DFT results

Within r2SCAN meta-GGA, amorphous Co38Ni32B30 (remark: a learned potential made the glass) is found to have a specific heat capacity in the harmonic approximation at 500 K of 0.521 J/g·K and a specific heat capacity in the harmonic approximation at 600 K of 0.533 J/g·K.

Within r²SCAN+rVV10, amorphous Ge₀.₁₃Sb₀.₃₂Te₀.₅₅ (remark: a learned potential made the glass) is found to have a specific heat capacity in the harmonic approximation at 100 K of 0.175 J/g·K, a specific heat capacity in the harmonic approximation at 150 K of 0.193 J/g·K, a specific heat capacity in the harmonic approximation at 200 K of 0.200 J/g·K, a specific heat capacity in the harmonic approximation at 250 K of 0.204 J/g·K, a specific heat capacity in the harmonic approximation at 300 K of 0.206 J/g·K and a specific heat capacity in the harmonic approximation at 400 K of 0.208 J/g·K.

Within r²SCAN+rVV10, amorphous Ge₀.₂₂As₀.₂₉Sb₀.₁Te₀.₃₉ (remark: a learned potential made the glass) is found to have a specific heat capacity in the harmonic approximation at 100 K of 0.188 J/g·K, a specific heat capacity in the harmonic approximation at 150 K of 0.217 J/g·K, a specific heat capacity in the harmonic approximation at 200 K of 0.230 J/g·K, a specific heat capacity in the harmonic approximation at 250 K of 0.237 J/g·K, a specific heat capacity in the harmonic approximation at 300 K of 0.241 J/g·K and a specific heat capacity in the harmonic approximation at 400 K of 0.245 J/g·K.

Fe₀.₇₇Ni₀.₀₉B₀.₁₄ glass was studied in r2SCAN meta-GGA (remark: a learned potential made the glass; some cells are partly ordered), where its specific heat capacity in the harmonic approximation at 500 K equals 0.476 J/g·K and its specific heat capacity in the harmonic approximation at 600 K equals 0.483 J/g·K.

amorphous silicon-carbon-hydrogen (14 at.% Si, 71 at.% C and 15 at.% H, ρ = 2.812 g/cm³) was studied in r²SCAN+rVV10 (remark: a learned potential made the glass; the glass is under strong stress), where its specific heat capacity in the harmonic approximation at 500 K equals 1.21 J/g·K and its specific heat capacity in the harmonic approximation at 600 K equals 1.36 J/g·K.

Within r²SCAN+rVV10, amorphous Si₃N₃H₄ (ρ = 2.188 g/cm³) (remark: a learned potential made the glass) is found to have a specific heat capacity in the harmonic approximation at 500 K of 1.25 J/g·K and a specific heat capacity in the harmonic approximation at 600 K of 1.37 J/g·K.

Co₀.₆₅Nb₀.₀₆B₀.₂₉ glass was studied in r2SCAN meta-GGA (remark: a learned potential made the glass), where its specific heat capacity in the harmonic approximation at 500 K equals 0.493 J/g·K and its specific heat capacity in the harmonic approximation at 600 K equals 0.503 J/g·K.

Within r²SCAN+rVV10, amorphous Ge₀.₂₁Te₀.₁₈S₀.₆₁ (remark: a learned potential made the glass) is found to have a specific heat capacity in the harmonic approximation at 500 K of 0.415 J/g·K and a specific heat capacity in the harmonic approximation at 600 K of 0.420 J/g·K.

Mg₀.₇Cu₀.₂₁Au₀.₀₉ glass was studied in r2SCAN meta-GGA (remark: a learned potential made the glass), where its specific heat capacity in the harmonic approximation at 500 K equals 0.506 J/g·K and its specific heat capacity in the harmonic approximation at 600 K equals 0.510 J/g·K.

Within r²SCAN+rVV10, amorphous Hf₀.₅₁Al₀.₃₄Ti₀.₁₅O₁.₈₃ (remark: a learned potential made the glass) is found to have a specific heat capacity in the harmonic approximation at 100 K of 0.136 J/g·K, a specific heat capacity in the harmonic approximation at 150 K of 0.215 J/g·K, a specific heat capacity in the harmonic approximation at 200 K of 0.280 J/g·K, a specific heat capacity in the harmonic approximation at 250 K of 0.331 J/g·K, a specific heat capacity in the harmonic approximation at 300 K of 0.370 J/g·K and a specific heat capacity in the harmonic approximation at 400 K of 0.421 J/g·K.

Within r²SCAN+rVV10, amorphous Ta95Hf5 oxide (remark: a learned potential made the glass) is found to have a specific heat capacity in the harmonic approximation at 500 K of 0.345 J/g·K and a specific heat capacity in the harmonic approximation at 600 K of 0.358 J/g·K.

Within r²SCAN+rVV10, amorphous aluminum magnesium silicon zirconium oxynitride (Mg/(Al+Mg+Si+Zr) = 0.28, Si/(Al+Mg+Si+Zr) = 0.27, Zr/(Al+Mg+Si+Zr) = 0.15, N/(N+O) = 0.5) (remark: a learned potential made the glass) is found to have a specific heat capacity in the harmonic approximation at 100 K of 0.211 J/g·K, a specific heat capacity in the harmonic approximation at 150 K of 0.359 J/g·K, a specific heat capacity in the harmonic approximation at 200 K of 0.486 J/g·K, a specific heat capacity in the harmonic approximation at 250 K of 0.590 J/g·K, a specific heat capacity in the harmonic approximation at 300 K of 0.671 J/g·K and a specific heat capacity in the harmonic approximation at 400 K of 0.784 J/g·K.

amorphous W₀.₅₂Hf₀.₀₈B₀.₄ was studied in r2SCAN meta-GGA (remark: a learned potential made the glass), where its specific heat capacity in the harmonic approximation at 100 K equals 0.0986 J/g·K, its specific heat capacity in the harmonic approximation at 150 K equals 0.128 J/g·K, its specific heat capacity in the harmonic approximation at 200 K equals 0.148 J/g·K, its specific heat capacity in the harmonic approximation at 250 K equals 0.164 J/g·K, its specific heat capacity in the harmonic approximation at 300 K equals 0.176 J/g·K and its specific heat capacity in the harmonic approximation at 400 K equals 0.191 J/g·K.

amorphous Hf oxynitride with 46% N was studied in r²SCAN+rVV10 (remark: a learned potential made the glass), where its specific heat capacity in the harmonic approximation at 100 K equals 0.108 J/g·K, its specific heat capacity in the harmonic approximation at 150 K equals 0.156 J/g·K, its specific heat capacity in the harmonic approximation at 200 K equals 0.194 J/g·K, its specific heat capacity in the harmonic approximation at 250 K equals 0.223 J/g·K, its specific heat capacity in the harmonic approximation at 300 K equals 0.244 J/g·K and its specific heat capacity in the harmonic approximation at 400 K equals 0.272 J/g·K.

amorphous Zr₀.₅Hf₀.₄₂La₀.₀₈O₁.₉₆ was studied in r²SCAN+rVV10 (remark: a learned potential made the glass), where its specific heat capacity in the harmonic approximation at 500 K equals 0.406 J/g·K and its specific heat capacity in the harmonic approximation at 600 K equals 0.419 J/g·K.